{"formula": "KNaSn2Cl6(01-12) slab", "sg": "R3", "xc": "r2SCAN+rVV10", "surface energy per unit area [J/m²]": 0.2}
{"formula": "TiMo2(11-20) slab", "sg": "P-3m1", "xc": "r2SCAN+rVV10", "surface energy per unit area [J/m²]": 2.9}
{"formula": "VO2F(010) slab", "sg": "Cc", "xc": "r²SCAN", "surface energy per unit area [J/m²]": 0.4}
{"formula": "CsHgBr3", "sg": "Pm-3m", "case": "(210) surface", "xc": "r2SCAN+rVV10", "remark": "perhaps lowered by a distortion", "surface energy per unit area [J/m²]": 0.2}